Computed values

La2SbP in P4/mmm by r²SCAN+rVV10 → position of the reflectivity dip 550 nm, reflectivity at the dip wavelength 32 %
YIrGaAl4 in P4/mmm by r²SCAN → minimum iridium–aluminum bond distance d_min 2.52 Å, minimum gallium–aluminum bond distance d_min 3.01 Å, minimum yttrium–aluminum bond distance d_min 3.01 Å